DFT results

With optB88-vdW//rev-vdW-DF2, we obtain for the reaction NiCpN* → NiN* + (Cp)* on Al-terminated Ni2Al3(10-11) (remark: the same calculation in rev-vdW-DF2 missed its lab check; the surface itself rearranges; only an estimate, as no saddle converged; further bonds break past the saddle) an E_TS − E_IS, with the adsorbed reactant as initial state of 0.94 eV.

With optB88-vdW//rev-vdW-DF2, we obtain for the reaction MoCp(CO)(NO)* → Mo(CO)(NO)* + (Cp)* on Mo(111) (remark: the same calculation in rev-vdW-DF2 missed its lab check; DFT didn't follow the whole path) an E_TS − E_IS, with the adsorbed reactant as initial state of 1.22 eV.

With rev-vdW-DF2, we obtain for the cleavage of AlClI* into AlCl* and I* on the Al/Cu-terminated (101) surface of θ-phase CuAl₂ (remark: this method missed its lab check) an E_TS − E_IS, with the adsorbed reactant as initial state of 0.27 eV.

Calculations on the dissociation of adsorbed RuCl₂(CO)₃ into adsorbed RuCl(CO)₃ and Cl on the H-covered, Al-terminated RuAl(100) surface (13.0 H nm⁻²) (A = 1.07 nm²) with r2SCAN+rVV10//rev-vdW-DF2 (remark: the same calculation in rev-vdW-DF2 missed its lab check on clean surfaces' barriers; the layer rearranges into a higher form than its reference, and a lower one may exist; it may split as it lands) yield an E_TS − E_IS, with the adsorbed reactant as initial state of 0.48 eV.

With rev-vdW-DF2, we obtain for CHCHCHCC* dissociation to CCHCHCC* + H* at the (100) surface of iridium (remark: this method missed its lab check) an E_TS − E_IS, with the adsorbed reactant as initial state of 1.18 eV.

Calculations on the elementary step RuH₂(PF₃)₄* → RuH₂(PF₃)₃* + PF₃* on Ru(0001) at an O precoverage of 7.5 nm⁻² (A = 1.59 nm²) with optB88-vdW//rev-vdW-DF2 (remark: the same calculation in rev-vdW-DF2 missed its lab check on clean surfaces' barriers; an adsorbed state may be short-lived; it may split as it lands; an earlier saddle may be higher; further bonds break past the saddle) yield an E_TS − E_IS, with the adsorbed reactant as initial state of 0.21 eV.

Calculations on the reaction Ni(CO)4* → Ni(CO)3* + CO* on Ni-terminated δ-Ni2Si(100) (axes b < a < c) precovered with 7.6 H per nm² (A = 1.05 nm²) with optB88-vdW//rev-vdW-DF2 (remark: the same calculation in rev-vdW-DF2 missed its lab check on clean surfaces' barriers; the layer rearranges into a higher form than its reference, and a lower one may exist; an adsorbed state may be short-lived; it may split as it lands; the barrier may be too high, as the path starts above the reactants' lowest state) yield an E_TS − E_IS, with the adsorbed reactant as initial state of 0.55 eV.

With rev-vdW-DF2, we obtain for the reaction SiH2I2* → SiH2I* + I* on Si-terminated tetragonal MoSi2(112) precovered with 3.6 (Cp) per nm² (A = 1.65 nm²) (remark: this method missed its lab check on clean surfaces' barriers; the layer rearranges into a higher form than its reference, and a lower one may exist; the search may have missed a lower arrangement of the layer) an E_TS − E_IS, with the adsorbed reactant as initial state of 1.07 eV, a reverse barrier height, E_b,rev, from products at infinite separation on the surface of 1.02 eV and an E_TS − E(gas-phase reactant) of 0.66 eV.

With RPBE//rev-vdW-DF2, we obtain for CH₂CHCCH* → CHCHCCH* + H* on the Al-terminated NiAl(100) surface an E_TS − E_IS, with the adsorbed reactant as initial state of 1.24 eV and an E_TS − E(gas-phase reactant) of -1.59 eV.

Calculations on SiH₂Cl₂* → SiHCl₂* + H* on Ni/Si-terminated NiSi(111) with 1.3 iPr-amd per nm² (1.54 nm² cell, iPr-amd: N,N'-diisopropylacetamidinate) with optB88-vdW//rev-vdW-DF2 (remark: the same calculation in rev-vdW-DF2 missed its lab check on clean surfaces' barriers; the saddle is mainly another motion than the bond's breaking) yield an E_TS − E_IS, with the adsorbed reactant as initial state of 0.22 eV, a reverse barrier height, E_b,rev, from products at infinite separation on the surface of 1.24 eV and an E_TS − E(gas-phase reactant) of -0.45 eV.

Calculations on the reaction Si3H8* → SiH3SiH2* + SiH3* on Si-terminated CoSi2(111) precovered with 3.4 acac per nm² (1.49 nm² cell, acac: acetylacetonate) with rev-vdW-DF2 (remark: this method missed its lab check on clean surfaces' barriers; the layer has a lower arrangement that the search missed; the barrier may be too low, as DFT didn't follow the whole path) yield an E_TS − E_IS, with the adsorbed reactant as initial state of 1.13 eV and an E_TS − E(gas-phase reactant) of 0.78 eV.

With rev-vdW-DF2, we obtain for the reaction TaH2(NH3)Cp2* → TaH(NH3)Cp2* + H* on N-terminated ε-TaN(10-11) (remark: this method missed its lab check; an adsorbate's ring lies on the surface, and has nearly left its metal) an E_TS − E_IS, with the adsorbed reactant as initial state of 0.56 eV.

With r2SCAN+rVV10//rev-vdW-DF2, we obtain for the reaction MoCl₄* → MoCl₃* + Cl* on Si-terminated Mo₃Si(110) precovered with 3.7 N(CH₃)₂ per nm² (A = 1.35 nm²) (remark: the same calculation in rev-vdW-DF2 missed its lab check on clean surfaces' barriers; the layer rearranges into a higher form than its reference, and a lower one may exist; the search may have missed a lower arrangement of the layer) an E_TS − E_IS, with the adsorbed reactant as initial state of 0.70 eV, an E_TS − E(gas-phase reactant) of -2.16 eV and a transition-state energy relative to that on the clean surface, both referenced to the gas phase of 0.70 eV.

With rev-vdW-DF2, we obtain for the elementary step AlClI₃* → AlClI₂* + I* on the Al/Cu-terminated η2-CuAl(001) surface, with cell axes ordered b < c < a (remark: this method missed its lab check) an E_TS − E_IS, with the adsorbed reactant as initial state of 0.01 eV.

With optB88-vdW//rev-vdW-DF2, we obtain for CH₃CHCH* dissociation to CH₃CCH* + H* at the (100) surface of rhodium (remark: the same calculation in rev-vdW-DF2 missed its lab check) an E_TS − E_IS, with the adsorbed reactant as initial state of 0.10 eV.

With RPBE//rev-vdW-DF2, we obtain for the reaction SiH3N(CH3)2* → N(CH3)2* + SiH3* on Si-terminated IrSi(011) (axes b < a < c) precovered with 5.1 F per nm² (A = 1.57 nm²) (remark: it may split as it lands; the surface itself rearranges; only an estimate, as no saddle converged) an E_TS − E_IS, with the adsorbed reactant as initial state of 1.32 eV.

With rev-vdW-DF2, we obtain for the reaction SiN(CH2CH(CH3)(O))(CH3)2* → dmap* + Si* on Ni(111) (dmap: 1-dimethylamino-2-propoxide) (remark: this method missed its lab check) an E_TS − E_IS, with the adsorbed reactant as initial state of 0.30 eV.